Simulation summary

MgSb2SiTe6 (Pnma); r2SCAN+rVV10; energy of formation: -0.21 eV/atom